Calculated properties

compound & space group & case & functional & remark & result \\
\hline
GaAl₃AsP₂Sb & No. 38 & - & DFT (PBEsol) & - & longitudinal speed of sound in a polycrystal 5.780 km/s; transverse speed of sound in a polycrystal 3.263 km/s; elastic Debye temperature 380.0 K \\
TaWNiCu & No. 47 & - & r2SCAN meta-GGA & - & density of states within about 0.2 eV of the Fermi level 0.717 states/eV per atom; mean Fermi velocity 3.970 10⁵ m/s \\
PbSe₂ & No. 140 & -0.75% (001) biaxial strain & GFN1-xTB (tight binding) & - & lowest optical phonon at the zone centre (negative if imaginary) 24.54 cm⁻¹ \\
CaZrIr₂ & No. 123 & - & r2SCAN meta-GGA & - & Drude plasma energy (mean over directions) 5.303 eV; Drude plasma energy (in the basal plane) 4.977 eV; Drude plasma energy (along c) 5.901 eV; resistivity times mean free path, ρλ (mean over directions) 14.68 10⁻¹⁶ Ω m²; resistivity times mean free path, ρλ (in the basal plane) 17.25 10⁻¹⁶ Ω m²; resistivity times mean free path, ρλ (along c) 11.31 10⁻¹⁶ Ω m² \\
ordered In₀.₇₅Ga₀.₂₅Sb & No. 38 & - & PET-MAD-S 1.6+D3(BJ) (machine-learned potential) & without LO-TO splitting & top optical phonon 196 cm⁻¹ \\
Pb3Zn2S5 & R3m & - & rVV10 & without LO-TO splitting & top optical phonon 339 cm⁻¹ \\
La₂NiGaC & No. 123 & - & HSE06 hybrid DFT & - & volume 21.3 Å³ per atom \\
In₆P₃As₂Sb & No. 115 & - & TM & - & volume 27.7 Å³ per atom \\